First-principles data

NH$_2$/OH/NH-terminated amorphous Si$_2$N$_2$O (1.7, 3.4 and 3.4 groups/nm², respectively), band of the Si-O stretch of OH bonded to Si (the lower in wavenumber of 2 such; 2 modes per cell), 1.2 nm² cell by r²SCAN+rVV10 (remark: one small patch, and a learned potential made the glass) -> mean bond distance of the stretching bonds 1.636 Å, Cartesian interatomic force constant along the bond 25.5 eV/Å², weight of the assigned motion in the band 51 %
reaction IrCl₃* + H* → IrCl₂* + HCl* on the Ir(111) surface by rev-vdW-DF2 (remark: this method puts whole depositions too far uphill; a bond is so stretched that an adsorbate may be little more than its pieces) -> reaction energy for separately adsorbed reactants and products 0.88 eV
the gas-phase reaction AlH(CH3)F → Al(CH3) + HF by rev-vdW-DF2//PBE0-D3(BJ) (remark: not checked against measurements) -> reaction enthalpy at 298 K 289.4 kJ mol⁻¹
LaF$_3$(0001) facet, reaction LaI* + F* + HI(g) → LaI2* + HF(g) at a top La atom (originally bonded to 9 F), 1.33 nm² cell by r²SCAN+rVV10 (remark: not checked against measurements) -> reaction energy of the ligand's uptake -0.13 eV
MeOH adsorbed on hydroxylated monoclinic HfO2(001), with 7.6 bridging OH per nm², coverage 0.95 per nm², intact by rev-vdW-DF2//r²SCAN+rVV10 (remark: not checked against measurements) -> adsorbate binding energy E$_b$ (more negative = stronger binding) -0.99 eV
vacant O site in amorphous In–Ga oxide (In:Ga = 1:5), 180-atom sample no. 6 by HSE06 + transition-state theory with r²SCAN prefactors (remark: a learned potential made the glass; not checked against measurements; corrected for the glass's own relaxation) -> lg(D / cm² s⁻¹) at 100 °C for q = +2 -27.2, lg(D / cm² s⁻¹) at 200 °C for q = +2 -21.6, lg(D / cm² s⁻¹) at 300 °C for q = +2 -18.0, lg(D / cm² s⁻¹) at 400 °C for q = +2 -15.4
CO on α-cristobalite SiO$_2$(101) with 4.9 F/nm², coverage 0.61 per nm², intact by ωB97M-V//r²SCAN+rVV10 (remark: not checked against measurements) -> adsorbate binding energy E$_b$ (more negative = stronger binding) -0.16 eV
an O vacancy near the interface of amorphous Al2O3 on amorphous InGaZn4O7, 2.1 Å into the amorphous Al2O3 from interface 2, total charge +1, reaction: H in the O vacancy → the vacancy + H on a nearby anion by r²SCAN (remark: one path at one site in one model; the reactants have a lower arrangement; not checked against measurements) -> forward barrier height 1.20 eV, reaction energy (negative = exothermic) 0.14 eV